| compound | space group | system | functional | remark | result |
|---|---|---|---|---|---|
| volume diffusion of aluminum in rhodium | - | - | RPBE | the same calculation in r2SCAN missed its lab check | relative stability of substitutional Al (energy above the lowest-energy Al state there) 0.00 eV; relative energy of the substitutional Al–vacancy pair on Rh sites, referenced to the most stable Al state there 1.66 eV |
| cubic scandium oxide | #206 | lead at the scandium position, at the 8a Wyckoff position with 6 O nearest neighbours, average distance 2.12 Å | r2SCAN meta-GGA | - | net atomic charge of Pb from Bader analysis, defect charge state +1 2.18 e; net atomic charge of Pb from Bader analysis, defect charge state -1 1.33 e |
| Re adatom on a free-standing 1H-MoSe2 monolayer with a V_Se2 column vacancy (top and bottom Se of the same column missing) | - | in its most strongly bound position | r2SCAN+rVV10 | - | perpendicular distance from the mid-plane of the sheet 1.31 Å; Re Bader charge -0.16 e; Hirshfeld magnetic moment of Re 0.43 Bohr magnetons; net spin moment 1 Bohr magnetons; minimum Re–Mo separation 2.36 Å; minimum Re–Se separation 2.79 Å |
| 4H-SiC | P63mc | C on Si's site next to Cl on C's site, 4H polytype, charge 0, spin 1/2, on the hexagonal site of C and the quasi-cubic site of Si, about Cs symmetry, nucleus: Si with 3 C at 1.83 Å, 1 Cl at 2.51 Å and 2 Si at 2.64 to 2.65 Å, with the most spin | DD-PBE0 on HSE06 geometries | the isotropic part lacks core polarization | isotropic hyperfine constant a(²⁹Si) -121 MHz; ²⁹Si anisotropic HFCC A_aniso (A∥ = A_iso + 2A_aniso) -44.7 MHz |
| the reaction Ti(CH3)Cl3* → TiCl3* + CH3* on Al-terminated Al3Ti(110) precovered with 7.1 CH3 per nm² | - | 1.4 nm² cell | r2SCAN+rVV10//rev-vdW-DF2 | the same calculation in rev-vdW-DF2 missed its lab check on clean surfaces' barriers; the layer has a lower arrangement that the search missed; the saddle has no imaginary mode on a rigid slab; the program warned about an electronic state; the search may have missed a lower arrangement of the layer; the layer is metastable; a lower path may have been missed | apparent activation energy relative to the gas-phase reactant 0.85 eV |
| a-Zr2Al2O7 | - | one Kr atom, lowest-energy interstitial site of one cell, centre 2.19 Å from the nearest pristine host atom, shortest contact with the host Kr···O 2.61 Å | rev-vdW-DF2 on r2SCAN+rVV10 geometries | not checked against measurements; a learned potential made the glass; bonds of the glass change | solution energy E_sol (gas-phase reference, negative = bound) 2.04 eV |
| a-InGaZnO (In:Ga:Zn = 1:4:1) | - | O atom (bonded to 1 In and 2 Ga; 2.35 Å from the defect) at interstitial H (charge -1; as a hydroxyl; nearest metals In at 2.4 Å, Ga at 2.5 Å, Ga at 2.7 Å, In at 2.8 Å and In at 2.8 Å) | r2SCAN meta-GGA | not checked against measurements; a learned potential made the glass; metals trap two of the electrons, and in HSE06 such forms are almost never as stable as charge +1; includes a lasting rearrangement of the glass; without the cell's charged background, about 0.2 eV higher per unit of positive charge; with the core hole its sign may differ | initial-state oxygen 1s core-electron binding energy minus its mean value in the film without defects 0.20 eV; O 1s binding energy shift in the initial-state approximation, relative to the same atom without the defect 0.23 eV |
| α-alumina | - | pair made of silicon at the aluminum position and calcium at the aluminum position, q = -1, S = 1/2, approximately C1 symmetry | r2SCAN on HSE06 geometries | this charge is never the stable one | total spin population on the Al atoms 0.04 electrons; total spin population on the Ca atoms 0.00 electrons; total spin population on the O atoms 0.44 electrons; total spin population on the Si atoms 0.52 electrons |